Computed values

We ran PBEsol on HSE06 geometries on the scandium-titanium pair (Sc_Al–Ti_Al) in wurtzite aluminium nitride (space group No. 186) (charge -1, spin 1, about Cs symmetry, nucleus: N with 2 Al at 1.81 Å, 1 Ti at 2.03 Å and 1 Sc at 2.05 Å, 2.03 Å from the atom with the most spin) and found that its a_iso(¹⁴N) is -2.77 MHz, its nitrogen-14 anisotropic hyperfine parameter (A∥ − a)/2 is -0.51 MHz, its ¹⁴N NQCC is 0.68 MHz and its local spin population from Voronoi analysis is 0.062 electrons.